Task: estimate the r2SCAN meta-GGA result for a suspended (111)-oriented film, 3.07 nm in thickness, of Al3 Sc1 (space group Pm-3m, no. 221) (13 atomic layers, with 3.5 H atoms/nm² adsorbed in an ordered layer on the top face) (remark: not checked against measurements).
Answer: surface binding energy per adsorbed H atom with respect to ½ H2 (negative if favourable, not ZPE-corrected) -0.43 eV

Q: What does PBEsol on rescaled r2SCAN geometries give for a free-standing 1.07 nm thick (100) film of Cu (space group Fm-3m) (6 atomic layers, with 7.8 H atoms/nm² adsorbed in an ordered layer on the top face) (remark: not checked against measurements)?
A: The surface binding energy per adsorbed H atom with respect to ½ H2 (negative if favourable, not ZPE-corrected) is -0.32 eV.

Q: What does r2SCAN meta-GGA give for a free-standing 0.76 nm thick (100) film of Rh (space group Fm-3m) (4 atomic layers, with 6.9 H atoms/nm² adsorbed in an ordered layer on the top face) (remark: not checked against measurements; magnetic here, unlike the bulk, perhaps spuriously)?
A: The surface binding energy per adsorbed H atom with respect to ½ H2 (negative if favourable, not ZPE-corrected) is -0.60 eV.

Q: What does RPBE on rescaled r2SCAN geometries give for a suspended (001)-oriented film, 1.18 nm in thickness, of As1 Nb1 (space group I4_1md, no. 109) (8 atomic layers, unlike faces with the top one Nb-terminated, with 8.3 H atoms/nm² adsorbed in an ordered layer on the top face) (remark: not checked against measurements)?
A: The surface binding energy per adsorbed H atom with respect to ½ H2 (negative if favourable, not ZPE-corrected) is -0.58 eV.

Q: What does PBEsol on rescaled r2SCAN geometries give for a suspended (111)-oriented film, 0.62 nm in thickness, of Ni1 Si2 (space group Fm-3m, no. 225) (6 atomic layers, both faces Si-terminated and cut 0.78 Å above the next Ni layer, with 8 H atoms/nm² adsorbed in an ordered layer on the top face) (remark: not checked against measurements)?
A: The surface binding energy per adsorbed H atom with respect to ½ H2 (negative if favourable, not ZPE-corrected) is -0.18 eV.

Task: estimate the r2SCAN meta-GGA result for a suspended (0001)-oriented film, 1.11 nm in thickness, of Mo1 P1 (space group P-6m2, no. 187) (7 atomic layers, both faces Mo-terminated, with 5.5 H atoms/nm² adsorbed in an ordered layer on the top face) (remark: not checked against measurements).
Answer: surface binding energy per adsorbed H atom with respect to ½ H2 (negative if favourable, not ZPE-corrected) -0.88 eV

Task: estimate the RPBE on rescaled r2SCAN geometries result for a suspended (111)-oriented film, 1.12 nm in thickness, of Al1 Ru1 (space group Pm-3m, no. 221) (13 atomic layers, both faces Al-terminated, with 6.5 H atoms/nm² adsorbed in an ordered layer on the top face) (remark: not checked against measurements).
Answer: surface binding energy per adsorbed H atom with respect to ½ H2 (negative if favourable, not ZPE-corrected) -0.70 eV

Q: What does r2SCAN meta-GGA give for a free-standing 0.72 nm thick (100) film of NiAl (space group Pm-3m) (5 atomic layers, both faces Al-terminated, with 6.1 H atoms/nm² adsorbed in an ordered layer on the top face) (remark: not checked against measurements)?
A: The surface binding energy per adsorbed H atom with respect to ½ H2 (negative if favourable, not ZPE-corrected) is -0.52 eV.

Task: estimate the RPBE on rescaled r2SCAN geometries result for a suspended (100)-oriented film, 1.24 nm in thickness, of Co1 Si2 (space group Fm-3m, no. 225) (9 atomic layers, both faces Si-terminated, with 7.1 H atoms/nm² adsorbed in an ordered layer on the top face) (remark: not checked against measurements).
Answer: surface binding energy per adsorbed H atom with respect to ½ H2 (negative if favourable, not ZPE-corrected) -0.51 eV

Task: estimate the PBEsol on rescaled r2SCAN geometries result for a suspended (100)-oriented film, 0.66 nm in thickness, of Co1 Si1 (space group P2_13, no. 198) (12 atomic layers, both faces Co/Si-terminated and cut 0.87 Å above the next Co/Si layer, with 5.2 H atoms/nm² adsorbed in an ordered layer on the top face) (remark: not checked against measurements).
Answer: surface binding energy per adsorbed H atom with respect to ½ H2 (negative if favourable, not ZPE-corrected) -0.26 eV

Task: estimate the PBEsol on rescaled r2SCAN geometries result for a suspended (111)-oriented film, 1.11 nm in thickness, of Ir (space group Fm-3m, no. 225) (5 atomic layers, with 7.8 H atoms/nm² adsorbed in an ordered layer on the top face) (remark: not checked against measurements).
Answer: surface binding energy per adsorbed H atom with respect to ½ H2 (negative if favourable, not ZPE-corrected) -0.63 eV

Q: What does RPBE on rescaled r2SCAN geometries give for a suspended (110)-oriented film, 1.81 nm in thickness, of Mo1 Si2 (space group I4/mmm, no. 139) (8 atomic layers, with 5.6 H atoms/nm² adsorbed in an ordered layer on the top face) (remark: not checked against measurements)?
A: The surface binding energy per adsorbed H atom with respect to ½ H2 (negative if favourable, not ZPE-corrected) is -0.13 eV.

Task: estimate the RPBE on rescaled r2SCAN geometries result for a suspended (110)-oriented film, 1.05 nm in thickness, of Al1 Rh1 (space group Pm-3m, no. 221) (5 atomic layers, with 8 H atoms/nm² adsorbed in an ordered layer on the top face) (remark: not checked against measurements).
Answer: surface binding energy per adsorbed H atom with respect to ½ H2 (negative if favourable, not ZPE-corrected) -0.26 eV

Q: What does r2SCAN meta-GGA give for a suspended (001)-oriented film, 0.64 nm in thickness, of Si2 Ti1 (space group Fddd, no. 70) (with a the shortest axis and c the longest, 3 atomic layers, with 5.1 H atoms/nm² adsorbed in an ordered layer on the top face) (remark: not checked against measurements)?
A: The surface binding energy per adsorbed H atom with respect to ½ H2 (negative if favourable, not ZPE-corrected) is -0.17 eV.

Q: What does RPBE on rescaled r2SCAN geometries give for a suspended (110)-oriented film, 0.67 nm in thickness, of W (space group Im-3m, no. 229) (3 atomic layers, with 7 H atoms/nm² adsorbed in an ordered layer on the top face) (remark: not checked against measurements)?
A: The surface binding energy per adsorbed H atom with respect to ½ H2 (negative if favourable, not ZPE-corrected) is -0.67 eV.

Q: What does r2SCAN meta-GGA give for a suspended (100)-oriented film, 0.64 nm in thickness, of N1 Ti1 (space group Fm-3m, no. 225) (3 atomic layers, with 5.6 H atoms/nm² adsorbed in an ordered layer on the top face) (remark: not checked against measurements; the adsorbed layer is unstable against desorbing as molecules)?
A: The surface binding energy per adsorbed H atom with respect to ½ H2 (negative if favourable, not ZPE-corrected) is 0.31 eV.